{"formula": "methylated amorphous SiO₂ with 2.8 Si-CH₃/nm² and 1.4 OH/nm² (model of SiOCH)", "case": "reaction O-H* + Ru(dmbd)(CO)3 → O-Ru(CO)3(dmbd·H)* (Ru(dmbd)(CO)3 = tricarbonyl(2,3-dimethylbutadiene)ruthenium), 1.45 nm² cell, gas at 10 Pa", "xc": "transition-state theory on rev-vdW-DF2//r2SCAN+rVV10", "remark": "this method missed its lab check on sticking probabilities; a lower path may exist; one patch of a glass that a learned potential made; the product can fall back, so it assumes a further step that takes 1 s; the slab may have a lower form", "log10(r_net / s⁻¹) per site at 150 °C, competing reactions neglected": -10.1, "log10(r_net / s⁻¹) per site at 250 °C, competing reactions neglected": -10.9, "log10(r_net / s⁻¹) per site at 350 °C, competing reactions neglected": -11.6, "log10(r_net / s⁻¹) per site at 450 °C, competing reactions neglected": -12.0}
{"formula": "amorphous Si3N4 with 4.3 NH2 and 4.3 NH per nm²", "case": "reaction NH2* + EtSH → SEt* + NH3 (EtSH = ethanethiol), 1.16 nm² cell, gas at 10 Pa", "xc": "transition-state theory on optB88-vdW//r2SCAN+rVV10", "remark": "r2SCAN+rVV10 missed its lab check on sticking probabilities; its edge-sharing tetrahedra may be unusually reactive; one patch of a glass that a learned potential made; the slab has a lower form", "log10(r_net / s⁻¹) per site at 150 °C, competing reactions neglected": -6.2, "log10(r_net / s⁻¹) per site at 250 °C, competing reactions neglected": -5.1, "log10(r_net / s⁻¹) per site at 350 °C, competing reactions neglected": -4.3, "log10(r_net / s⁻¹) per site at 450 °C, competing reactions neglected": -3.8}
{"formula": "bare ruthenium(0001)", "case": "reaction Hf(NMe2)4 → Hf(NMe2)3* + NMe2* (Hf(NMe2)4 = tetrakis(dimethylamido)hafnium) at a full inhibitor layer of thiophene (bound by thiophene → C4H4S*; 2.5 per nm²), 1.57 nm² cell, gas at 10 Pa", "xc": "transition-state theory on optB88-vdW//r2SCAN+rVV10", "remark": "not checked against measurements; from a constrained structure, not a true saddle; with estimated vibrations", "log10(r_net / s⁻¹) per site at 150 °C, competing reactions neglected": -24.2, "log10(r_net / s⁻¹) per site at 250 °C, competing reactions neglected": -20.9, "log10(r_net / s⁻¹) per site at 350 °C, competing reactions neglected": -18.6}
{"formula": "amorphous HfO₂ with 6.7 OH per 100 Å² of surface", "case": "reaction O-H* + HfCp2Cl2 → O-Hf(C5H5)2Cl* + HCl (HfCp2Cl2 = dichlorobis(cyclopentadienyl)hafnium) at a full inhibitor layer of aniline (bound by aniline + OH* → C6H6N* + H2O; 4.2 per nm²), 1.19 nm² cell, gas at 10 Pa", "xc": "transition-state theory on HSE06-D3(BJ)//r2SCAN+rVV10", "remark": "not checked against measurements; from a constrained structure, not a true saddle; one patch of a glass that a learned potential made; the final products' energy is unknown; with estimated vibrations", "log10(r_net / s⁻¹) per site at 150 °C, competing reactions neglected": -44.3, "log10(r_net / s⁻¹) per site at 250 °C, competing reactions neglected": -35.9, "log10(r_net / s⁻¹) per site at 350 °C, competing reactions neglected": -30.2}